Simulation summary

At the RPBE//rev-vdW-DF2 level, the reaction CH3C(CH)C(CH)CH3* → CH3C(C)C(CH)CH3* + H* on Ru(10-11) (remark: not checked against measurements) shows a reaction energy relative to isolated adsorbed species, without coadsorbate interactions of -0.66 eV.
At the rev-vdW-DF2 level, the reaction Mo((CH3)3CN)(N(CH3)2)* → Mo(N(CH3)2)* + (CH3)3CN* on Mo(321) (remark: this method puts whole depositions too far uphill; a ligand is bound by another atom than usual) shows a reaction energy relative to isolated adsorbed species, without coadsorbate interactions of 0.09 eV.